Compound & Space group & Case & Functional & Remark & Result \\
\hline
InP (indium monophosphide) & F-43m & In primary knock-on atom (PKA), PKA bonded to 4 P, 144-atom supercell, T = 0 K, recoil about 3° off [111] and 3° from the direction to a bonded neighbor, impact parameter 0.1 Å with the P atom 2.5 Å ahead, single trajectory at a PKA energy of 11.9 eV & r²SCAN molecular dynamics & - & time of maximum potential energy 208.8 fs; displacement of the primary knock-on atom from its lattice site at maximum potential energy 2.99 Å; shortest In-In interatomic distance in the supercell during the trajectory 2.68 Å; d$_{min}$(In–P) reached in the cell 1.96 Å; shortest P-P interatomic distance in the supercell during the trajectory 1.98 Å \\
NH2 adsorbed on bare α-Al2O3(1-102) & - & coverage 0.82 per nm², intact & r²SCAN+rVV10 & - & Bader net charge on the adsorbed molecule or its fragments -0.07 e; vacuum-level change caused by the adsorbate -0.58 eV; absolute Hirshfeld spin moment of the adsorbate 0.87 μB \\
Ru(0001) (clean) & - & band of the C-C stretch of CH bonded to two C and Ru (the 3rd highest in wavenumber of 4 such; one mode per cell) at the reacting site after the step RuCp2 → C10H9Ru* + H* (RuCp2 dissociates at a C-H bond of a ring), 1.0 nm² surface cell & GGA-PBEsol & the product may have lower forms & average length of the stretching bonds 1.433 Å \\
amorphous In-Ga-Zn oxide (In:Ga:Zn = 1:4:1) & - & O atom (bonded to 1 In, 2 Ga and 1 Zn at 1.92 to 2.44 Å), defect-free, quenched sample 7 & HSE06 on r²SCAN geometries & such values missed their lab check; a learned potential made the glass; the sign means little, as η is near 1 & C_Q(¹⁷O) -2.89 MHz \\
one Nb atom filling a single Ni vacancy 3.3 Å beneath the Ni/Si-terminated (010) facet of NiSi & - & lattice parameters b < a < c & rev-vdW-DF2 & this method missed its lab check on pure metals & Nb-on-Ni substitutional formation energy E$_{form}$ with chemical potentials from the elemental solids (Ni ferromagnetic) 1.80 eV; impurity segregation energy, E(this site) − E(same site type 5.0 Å deep) -0.17 eV \\
indium zinc oxide (amorphous, 5 In per 1 Zn) & - & In atom (bonded to 6 O at 2.05 to 2.62 Å), melt-quench model no. 4, without defects & r²SCAN & such values missed their lab check, which had only other elements; a learned potential made the glass & ¹¹⁵In quadrupole coupling C_Q (eQV_zz/h) 288 MHz; asymmetry η$_Q$ of the quadrupole coupling tensor 0.84 \\
octafluorocyclobutane adsorbed on bare TiN(111), ending in Ti & - & coverage 1.08 per nm², intact & r²SCAN+rVV10 & the slab's magnetism is unchecked; the slab's magnetism is probably much exaggerated; at best metastable, as a reacted form is lower in r2SCAN+rVV10 & Bader net charge on the adsorbed molecule or its fragments -0.14 e; change in surface work function due to the adsorbate -0.34 eV; absolute Hirshfeld spin moment of the adsorbate 0.06 μB \\
formation of AlCl2* and Cl* from AlCl3* on the Al/Sc-terminated Al3Sc(111) slab with N(CH3)2 preadsorbed at a surface density of 4.3 nm⁻² & - & 1.16 nm² cell & harmonic transition-state theory on optB88-vdW//rev-vdW-DF2 & the same calculation in rev-vdW-DF2 missed its lab check on clean surfaces' barriers; the saddle has no imaginary mode on a rigid slab; the surface itself rearranges; may be too fast, as any rise to the separated fragments isn't counted & log₁₀ of the reaction probability per gas-surface collision at 300 °C, without blocking by the layer 0.0 \\